Simulation summary

Q: What does rev-vdW-DF2 give for Bi4Te4SeS [P2/m] (-2.25% uniaxial deformation along [010]) (remark: doubtful: the gap is so narrow that the bands may be inverted)?
A: The reciprocal of the direction-averaged inverse hole effective mass is 0.097 m0.

Q: What does AM05 give for monoclinic AlNbO4 [C2/m] (+1.6% uniaxial strain along [010]) (remark: doubtful)?
A: The reciprocal of the direction-averaged inverse hole effective mass is 2.961 m0.